We ran r²SCAN+rVV10 on an N atom (bonded to 2 H and N, and to Si of the surface; donating an H bond to N) of intact adsorbed N2H4 on a-Si₃N₄ with 4.3 NH₂ sites and 4.3 NH sites per nm² of surface (coverage 0.86 × 10¹⁴ cm⁻²) (remark: one small patch, and a learned potential made the glass; the surface is metastable, as it has a lower form) and found that its shortest bond length N-H is 1.01 Å, its longest bond length N-H is 1.03 Å, its bond length N-N is 1.44 Å, its bond length N-Si (to the surface) is 2.05 Å, its hydrogen-bond length from H to its acceptor (donated to N) is 1.99 Å and its height above the adsorbate-free surface's top heavy atom is -0.1 Å. When Ni(Hf) in monoclinic hafnium oxide (total spin moment of 1 μB in the -1 charge state and 2 μB in the -2 charge state) is calculated with DD-r²SCAN (remark: the spin is unsure; the host also self-traps holes; from an extrapolated curve; such barriers missed their lab check, and real ones can be far lower), the classical capture barrier from the configuration-coordinate curves (hole capture at charge -2) is 0.13 eV. We ran r2SCAN meta-GGA on an O vacancy near the interface of HfO₂ on SiO₂ on Si(001) (0.3 Å into the Si from interface 1, the upper (001) face of Si against SiO2, total charge 0, reaction: Si-Si + H2O → Si-OH + H-Si) (remark: one path at one site in one model; not checked against measurements) and found that its forward barrier is 3.22 eV, its reverse barrier is 1.62 eV and its reaction energy (final less initial state) is 1.60 eV. We ran r²SCAN+rVV10 on CH₃ on clean Rh(111) (intact molecule, surface coverage 1.01 nm^-2) and found that its shortest bond from adsorbate C to surface Rh is 2.23 Å and its largest change in C-H bond length on adsorption is 0.038 Å. When an In atom (neighbours O at 2.00, 2.07, 2.11, 2.23 and 2.24 Å; nearest metal In at 3.18 Å; 3.2 Å from the defect) at interstitial H (charge 0; as H on metal; nearest metals Zn at 1.7 Å, Zn at 1.8 Å, Zn at 2.8 Å, Zn at 2.9 Å and In at 2.9 Å) in amorphous In-Zn oxide (In:Zn = 1:3) is calculated with r2SCAN meta-GGA (remark: a learned potential made the glass; the structure isn't a minimum in HSE06; this method's Ga and In couplings were 30 to 70% too small in two measured radicals; the isotropic part lacks core polarization; this form is never the stable one in HSE06), the isotropic ¹¹⁵In hyperfine coupling is -25.8 MHz, the principal ¹¹⁵In hyperfine value (smallest in size) is -24.9 MHz, the principal ¹¹⁵In hyperfine value (middle in size) is -25.5 MHz and the principal ¹¹⁵In hyperfine value (largest in size) is -27.0 MHz. When RuO4 adsorbed on a full inhibitor layer of butyltrihydroxysilane (bound by Si(nBu)(OH)3 + H* → SiC4H11O2* + H2O; 2.8 per nm²) on amorphous SiO2 with 4.1 OH per nm² (1.45 nm² cell) is calculated with transition-state theory on optB88-vdW//r²SCAN+rVV10 (remark: not checked against measurements; one patch of a glass that a learned potential made; the slab has a lower form; with estimated vibrations), the Arrhenius activation energy of molecular desorption (250 °C) is 0.39 eV, the log10 of the rate constant of molecular desorption in s⁻¹ (150 °C) is 10.7, the log10 of the rate constant of molecular desorption in s⁻¹ (250 °C) is 11.6 and the log10 of the rate constant of molecular desorption in s⁻¹ (350 °C) is 12.2. We ran LAK + Landauer transport on the Σ3 CSL asymmetric tilt boundary in bcc W (GB planes (772̄) and (1 1 10), rotation axis [11̄0]) (remark: the same calculation in r2SCAN missed its lab check) and found that its specific resistance is 2.01 fΩ m², its mean electron reflection probability (incident from the (77-2) grain) is 58.1 %, its mean electron reflection probability (incident from the (1 1 10) grain) is 61.8 % and its Landauer conductance per area is 0.2978 ×10¹⁵ S/m². When F interstitial in amorphous Ga₂O₃ (fluoride site at q = -1, F–Ga bond lengths 1.83 and 2.23 Å, Fermi level at the CBM, referenced to ½F₂) is calculated with HSE06 hybrid DFT (remark: a learned potential made the glass; not checked against measurements; one site in one model), the formation energy (charge -1) is -4.01 eV. When the H-transfer step from adsorbed CH₃CH(CH₃)OH to the Cu(111) surface, CH₃CH(CH₃)OH* → CH₃CH(CH₂)OH* + H* is calculated with harmonic transition-state theory on rev-vdW-DF2 (remark: this method missed its lab check on barriers), the log10 of the forward rate constant in s⁻¹ (200 °C) is -2.1, the log10 of the forward rate constant in s⁻¹ (300 °C) is 0.4, the log10 of the forward rate constant in s⁻¹ (400 °C) is 2.1, the log10 of the backward rate constant in s⁻¹ (300 °C, per site at unit coverages) is 7.4 and the log10 of the reaction probability per collision from the gas (300 °C) is -11.5. When H interstitial in amorphous In-Ga-Zn-O (In:Ga:Zn = 10:1:1) is calculated with r2SCAN meta-GGA (remark: a learned potential made the glass; not checked against measurements; some of its traps are shallow in r2SCAN, and may ionise in a larger cell), the standard deviation over sites of the energy as a hydroxyl beside two trapped electrons less that as a hydride (charge -1) is 0.35 eV. We ran rev-vdW-DF2 on single K atom on freestanding pristine monolayer TaS₂ in the 1H phase (TS for passing through the sheet) and found that its deformation energy of the sheet is 6.32 eV. We ran HSE06 hybrid DFT on interstitial-type B defect in an electrode/dielectric/electrode stack of Ru(0001) and amorphous HfO₂ (interface #1, 1.5 Å from the electrode's outermost atomic layer, 10.5×10¹³/cm²) (remark: one site in one model; run without spin; only its sign was checked against measurements) and found that its shift of the electron barrier (positive if the effective work function rises) is -0.18 eV. We ran ωB97M-V//r²SCAN+rVV10 on O₂ adsorbed on germanium (100)-(2×1) terminated with one H per dimer atom (intact molecule, surface coverage 0.78 nm^-2) (remark: not checked against measurements; at best metastable, as a reacted form is lower in r2SCAN+rVV10; a bond of the surface opens) and found that its adsorption energy (negative if bound) is -1.18 eV. When the H-transfer step from adsorbed CNH to the Ru(0001) surface, CNH* → CN* + H* is calculated with optB88-vdW//rev-vdW-DF2 (remark: the same calculation in rev-vdW-DF2 missed its lab check), the activation barrier from the adsorbed reactant is 0.92 eV. When electron-impact ion-pair formation from gas-phase GeHCl giving GeH⁺ and Cl⁻ is calculated with CCSD(T)//ωB97X-D3(BJ) (remark: not checked against measurements), the thermochemical threshold energy at 0 K is 8.22 eV. We ran ωB97M-V//ωB97X-D3(BJ) on the gas-phase ligand exchange Ti(N(CH3)2)4 + Si2H6 → TiH(N(CH3)2)3 + CH3N(CH3)SiH2SiH3 and found that its Eckart tunneling factor at the highest transition state (100 °C) is 1, its Eckart tunneling factor at the highest transition state (200 °C) is 1, its Eckart tunneling factor at the highest transition state (300 °C) is 1 and its Eckart tunneling factor at the highest transition state (400 °C) is 1. When the reaction SiHFBrI(g) → SiHBrI(g) + F(g) is calculated with PBE0-D3(BJ)//ωB97X-D3(BJ) (remark: not checked against measurements), the bond dissociation energy at 0 K is 6.13 eV. We ran HSE06 hybrid DFT on Ru substituting for W adjacent to V_Se in free-standing monolayer 2H-WSe₂ (remark: a hybrid suits the metal reservoir poorly; not checked against measurements) and found that its formation energy when neutral (from hcp Ru, bcc W and solid Se) is 3.47 eV. When the reactant complex of the gas-phase protolysis RhCl3 + HI → RhCl2I + HCl (singlet) is calculated with ωB97X-D3(BJ), the total Hirshfeld charge on the first reactant's atoms is -0.25 e. We ran B2GP-PLYP-D3(BJ)//ωB97X-D3(BJ) on gaseous MoH2F2 (name: difluorodihydridomolybdenum) (remark: not checked against measurements; a ground state's spin is unsure) and found that its vertical ionization energy is 9.44 eV, its adiabatic ionization energy (the cation is rearranged) is 8.92 eV, its vertical electron affinity is 0.98 eV, its adiabatic electron affinity is 1.36 eV and its anion vertical detachment energy is 2.16 eV. When one Ne atom in amorphous organosilicate dielectric (SiCOH) averaging 0.33 methyl groups per silicon atom (simulated as Si₃₀C₁₀O₅₅H₃₀) (lowest-energy site in one cell, centered 2.57 Å from the nearest atom of the pristine glass, shortest contact Ne–H 2.65 Å) is calculated with r²SCAN+rVV10 (remark: not checked against measurements; the glass is a bond-switching model), the solution energy (from the free gas, negative if bound) is -0.14 eV and the zero-point correction to the solution energy is 0.01 eV. When As(Ge) in zinc blende Ge₀.₅Si₀.₅ in F4̄3m, no. 216 is calculated with HSE06 hybrid DFT (remark: a further charge may be stable; this method missed its lab check), the highest stable charge is 1 e and the lowest stable charge is 0.00 e. We ran LAK on r²SCAN geometries on a Zn atom (neighbours O at 1.93, 1.95 and 2.00 Å; H at 1.76 Å; nearest metal Zn at 3.08 Å; 1.76 Å from the defect) at an O vacancy holding one H (charge +1; as H on metal; the missing O was bonded to 1 In and 3 Zn; nearest metals Zn at 1.9 Å, Zn at 1.9 Å, Zn at 1.9 Å, In at 2.4 Å and Zn at 3.4 Å) in amorphous In-Ga-Zn oxide (In:Ga:Zn = 1:1:4) (remark: such values missed their lab check; a learned potential made the glass) and found that its quadrupole coupling C_Q of ⁶⁷Zn is 19.5 MHz and its field-gradient asymmetry η is 0.64. We ran rev-vdW-DF2 on RuO3(OH) adsorbed on Ru/Si-terminated CsCl-type RuSi(110) and found that its shortest bond from adsorbate Ru to surface Ru is 2.42 Å, its shortest bond from adsorbate Ru to surface Si is 2.92 Å, its shortest bond from adsorbate O to surface Si is 1.67 Å, its longest Ru-O bond length within the adsorbate is 2.18 Å and its O-H bond length within the adsorbate is 0.98 Å.